Simulation summary

PET-OMat-S+D3(BJ) (machine-learned potential) run on Mg2NiBr6 [C2/m] finished: lowest zone-center optical phonon frequency (negative if imaginary) = 61.29 1/cm
PBEsol run on InAu5Pd6 [Immm, no. 71] finished: lowest zone-center optical phonon frequency (negative if imaginary) = 65.21 1/cm
MACE-MPA-0 (machine-learned potential) run on MgNi2Cu3 [R-3m] finished: lowest zone-center optical phonon frequency (negative if imaginary) = 91.66 1/cm
PET-OMat-S (machine-learned potential) run on Ni5Ru4V4 [I4/m, no. 87] finished: lowest zone-center optical phonon frequency (negative if imaginary) = 81.63 1/cm
PET-OMat-S (machine-learned potential) run on CsH2I [Pmmn, no. 59] finished: lowest zone-center optical phonon frequency (negative if imaginary) = -127.0 1/cm
PBEsol run on ordered Cs0.5Rb0.5HCl2 [I422, no. 97] finished: lowest zone-center optical phonon frequency (negative if imaginary) = 38.12 1/cm
PET-OMat-S (machine-learned potential) run on Hf4Fe [I4/m] finished: lowest zone-center optical phonon frequency (negative if imaginary) = 21.56 1/cm
PET-MAD-S 1.6 (machine-learned potential) run on Cu4As [I4/m, no. 87] finished: lowest zone-center optical phonon frequency (negative if imaginary) = 115.1 1/cm
PBEsol run on ordered In0.5GaAl0.5O3 [R-3, no. 148] finished: lowest zone-center optical phonon frequency (negative if imaginary) = 112.8 1/cm
PBEsol run on MoRu3Al2 [P4/mmm] finished: lowest zone-center optical phonon frequency (negative if imaginary) = 120.7 1/cm
MACE-MPA-0 (machine-learned potential) run on Zn3Se2Te [I-4m2] finished: lowest zone-center optical phonon frequency (negative if imaginary) = 51.00 1/cm
SevenNet-l3i5 (machine-learned potential) run on BiIn3Ag2 [Fmm2, no. 42] finished: lowest zone-center optical phonon frequency (negative if imaginary) = 32.90 1/cm